Simulation summary

Compound; Symmetry; Case; Functional; Remark; Result
bare (110) face of molybdenum; -; "reaction C6H9* + H2 → hexyne + H* at a full inhibitor layer of 3-hexyne (bound by hexyne → C6H9* + ½ H2; 3.3 per nm²), 1.54 nm² cell, gas at 10 Pa"; transition-state theory on r2SCAN+rVV10; "this method missed its lab check on layers' densities and losses; a lower path may exist; the reference surface relaxed to a lower form; the saddle covers only part of the step; the saddle may be that of another motion; the top comes before the co-reactant splits"; "Arrhenius E_a of the reaction from the adsorbed state at 250 °C 0.70 eV; log10 A (s⁻¹), reaction from the adsorbed state, 250 °C 13.5; log10 of the first-order rate constant for reaction of the adsorbed species, in s⁻¹, at 250 °C 6.7; lg(k_rev/s⁻¹), T = 250 °C -1.0; log10 of the reactive uptake coefficient at 250 °C -14.6"
the gas-phase dissociation InMe2(dmae) → InMe2 + dmae; -; dmae: 2-dimethylaminoethoxo; r2SCAN-D4//ωB97X-D3(BJ); not checked against measurements; BDE(0 K) 3.64 eV
Pd_4 cluster adsorbed on the α-cristobalite SiO2(101) surface at a coverage of 4.9 single silanols/nm²; -; lowest form found, unreacted with the surface; HSE06+D3(BJ)//r2SCAN+rVV10; "the same calculation in r2SCAN+rVV10 missed its lab check; may include a change of the surface itself"; "per-atom dissociation energy of the supported cluster into isolated adatoms 0.76 eV; E_b = (E_slab + n E_atom − E_cluster/slab)/n 1.74 eV; fragmentation energy, N → 2 + 2 atoms, both fragments adsorbed 2.31 eV"
extra carbon atom in an interstitial position near the SiO2/SiC(1-100) boundary (4H polytype); -; 0.9 Å into the 4H-SiC from interface 1, bonded to 3 C at charge +2, bonded to 3 C + 1 Si at charge -4, Fermi level at the VBM of 4H-SiC, against graphite; hybrid DFT (HSE06); "one site in one model; includes a wider rearrangement of the stack; the defect moves or rebonds away from this site; not converged with the cell's size; an unsure charge correction; not checked against measurements"; "formation energy of the -2 charge state 7.82 eV; formation energy of the -3 charge state 10.54 eV; formation energy of the -4 charge state 13.69 eV"
dissociative ionization of gaseous NbF5(CO) by electron impact to give NbF5 + CO⁺ + 2 e⁻; -; -; r2SCAN-D4//ωB97X-D3(BJ); not checked against measurements; thermochemical reaction threshold ΔE(0 K) 14.17 eV
rhombohedral LaAlO3; No. 167; missing La atom, in its lowest form at each charge; HSEsol; "rough, as the host's stress is far from linear; the supercell may bias an open shell's anisotropy; not checked against measurements"; "algebraically smallest eigenvalue of P_ij, the elastic dipole tensor, in the -2 charge state with E_F at the valence-band edge (positive if the crystal expands) -7.7 eV; middle eigenvalue of the elastic dipole tensor, charge state -2, E_F at the valence band maximum (positive for lattice expansion) 2.9 eV; maximum eigenvalue of the elastic dipole tensor P_ij for q = -2 and E_F = E_VBM (positive = expansive) 5.2 eV"
ordered Hf0.5Zr0.5O2; No. 7; complex formed by Si replacing Hf and a missing O atom, an ordered alloy, in its lowest form at each charge; DFT (r2SCAN); "its two charges lie on unlike sites or axes; not checked against measurements"; "E(+2/0) - E_VBM 3.40 eV; pressure coefficient of ε(+2/0) − E_V 26 meV/GPa; linear pressure coefficient of E_CBM − ε(+2/0) -13 meV/GPa"
diamond cubic Si; -; complex formed by an As substitutional and a Se substitutional, net spin 0 μB at charge +1 and 1 μB at charge 0; DFT (r2SCAN); "depends on the cell's size; from an extrapolated curve; such barriers missed their lab check, and real ones can be far lower"; classical electron capture barrier at charge +1 from the configuration coordinate diagram 0.09 eV